Calculated properties

We ran PBE0-D3(BJ)//ωB97X-D3(BJ) on an intermediate in the gas-phase formation of Zr(CH₃)₃F and Al(CH₃)₂F from Zr(CH₃)₂F₂ and Al(CH₃)₃ via ligand exchange (singlet, with both the old and the new bonds) (remark: not checked against measurements) and found that its enthalpy at 298 K relative to the separated reactants is -75.9 kJ/mol.

When a Moᵢ center in IrSi (Pnma) is calculated with DFT (r2SCAN) (remark: not checked against measurements), the solution energy (against bulk Mo) is 3.18 eV.

When the reaction O-H* + O-Mg(C5H5)* → (O)2Mg* + CpH (later ligand exchange; following O-H* + MgCp2 → O-Mg(C5H5)* + CpH; the grafted Mg is bonded to two O and one OH of the surface) on monoclinic HfO₂(001) bearing 7.6 bridging OH per nm² (hydroxylated) (1.06 nm² cell) is calculated with RPBE//r²SCAN+rVV10 (remark: r2SCAN+rVV10 missed its lab check on barriers), the activation barrier is 1.19 eV and the reverse barrier (from the adsorbed products) is 0.21 eV.

When the reaction Rh(EtCp)(cod)* → Rh(cod)* + (EtCp)* on Rh(111) precovered with 7.6 O per nm² (1.57 nm² cell, cod: 1,5-cyclooctadiene) is calculated with harmonic transition-state theory on rev-vdW-DF2 (remark: this method missed its lab check on clean surfaces' barriers; the layer has a lower arrangement that the search missed; the layer rearranges into a higher form than its reference, and a lower one may exist; the search may have missed a lower arrangement of the layer; any barrier to entering the layer is left out; the saddle is mainly another motion than the bond's breaking; may be too fast, as any rise to the separated fragments isn't counted), the log10 of the reaction probability per collision from the gas (300 °C, if the layer doesn't block it) is -4.9.